Calculated properties

* RhCl₃(ads) → RhCl₂(ads) + Cl(ads) on Si-terminated RhSi(011), MnP structure with axes b < a < c, at an H precoverage of 15.2 nm⁻², supercell area of 1.58 nm²: rev-vdW-DF2 (remark: the saddle has no imaginary mode on a rigid slab) stretched Rh-Cl bond length in the TS geometry (bond breaking) 3.26 Å, net Bader charge of the adsorbate at the transition state -1.28 e, ZPE correction to E$_a$,fwd -0.01 eV